Q: What does rev-vdW-DF2 give for CF2O adsorbed on Rh(211) (remark: this method missed its lab check on binding energies; some starts fell apart, so it may be short-lived)?
A: The harmonic ΔG_ads at 200 °C, 10 Pa is 0.41 eV, the harmonic ΔG_ads at 300 °C, 10 Pa is 0.67 eV and the harmonic ΔG_ads at 400 °C, 10 Pa is 0.93 eV.

Q: What does B2GP-PLYP-D3(BJ)//ωB97X-D3(BJ) give for the gas-phase dissociation HfF(NH2) → Hf(NH2) + F (remark: not checked against measurements; the spin-orbit correction may lower a closed shell slightly too much)?
A: The 0 K bond dissociation energy is 6.88 eV.